* TiNi3Si4 in No. 26: PET-OMat-S (machine-learned potential) ΔEf -0.46 eV atom⁻¹
* Fe2Co7Al3 in No. 71: DFT (PBEsol) ΔEf -0.30 eV atom⁻¹
* Cs2PbCd2Se4 in No. 12: PET-OMAD-S+D3(BJ) (machine-learned potential) ΔEf -0.82 eV atom⁻¹
* SrCaPI in No. 160: r2SCAN meta-GGA ΔEf -1.71 eV atom⁻¹
* SrNiAs2 in Cmcm: MACE-MPA-0 (machine-learned potential) ΔEf -0.73 eV atom⁻¹
* YVN2 in No. 194: MACE-MPA-0 (machine-learned potential) ΔEf -1.17 eV atom⁻¹
* ordered Ta0.5Nb0.5Ni in No. 74: vdW-DF2 ΔEf -0.23 eV atom⁻¹
* CuAg3Zn2Si2Te8 in No. 5: SevenNet-l3i5 (machine-learned potential) ΔEf -0.19 eV atom⁻¹